First-principles data

| Formula | Symmetry | Theory | Calculated bandgap [eV] |
|---|---|---|---|
| Si5GeN8 | #82 | HSE06@PBE | 5.06 |